First-principles data

Task: estimate the r2SCAN result for VW<sub>4</sub>N<sub>5</sub> (space group I4/m) (4.5 GPa) (remark: doubtful).
Answer: D(E) averaged from about 0.2 eV below to about 0.2 eV above E<sub>F</sub> 0.441 states/eV per atom and largest single-site spin moment (m<sub>max</sub>) 2.035 μ_B

Task: estimate the LDA result for HMnSe<sub>2</sub> (space group Cmcm).
Answer: D(E) averaged from about 0.2 eV below to about 0.2 eV above E<sub>F</sub> 0.501 states/eV per atom, spin polarization around the Fermi energy 6.76 % and largest single-site spin moment (m<sub>max</sub>) 3.713 μ_B

Task: estimate the LAK result for CuLi<sub>2</sub>Ge (space group F-43m) (cell parameters taken from Li<sub>2</sub>AuGe).
Answer: D(E) averaged from about 0.2 eV below to about 0.2 eV above E<sub>F</sub> 0.285 states/eV per atom and ⟨v<sub>F</sub>⟩ 8.908 10⁵ m/s

Task: estimate the LDA result for Zr<sub>2</sub>CN (space group R-3m) ([11-20] axis strained uniaxially by -1.5%).
Answer: D(E) averaged from about 0.2 eV below to about 0.2 eV above E<sub>F</sub> 0.251 states/eV per atom and ⟨v<sub>F</sub>⟩ 8.250 10⁵ m/s

Task: estimate the vdW-DF-cx result for W2Mo3 (space group C2/m).
Answer: D(E) averaged from about 0.2 eV below to about 0.2 eV above E<sub>F</sub> 0.554 states/eV per atom

Q: What does r2SCAN give for AsBrCu₂ (space group P3m1, #156) (+3% uniaxial strain along [11-20], other dimensions held)?
A: The D(E) averaged from about 0.2 eV below to about 0.2 eV above E<sub>F</sub> is 0.324 states/eV per atom and the ⟨v<sub>F</sub>⟩ is 5.422 10⁵ m/s.

Q: What does PBEsol give for VGeSi (space group Fdd2)?
A: The D(E) averaged from about 0.2 eV below to about 0.2 eV above E<sub>F</sub> is 0.615 states/eV per atom.

Q: What does r2SCAN give for CaF2-type nickel disilicide ([001] axis strained uniaxially by +2.4%)?
A: The D(E) averaged from about 0.2 eV below to about 0.2 eV above E<sub>F</sub> is 0.273 states/eV per atom and the ⟨v<sub>F</sub>⟩ is 7.195 10⁵ m/s.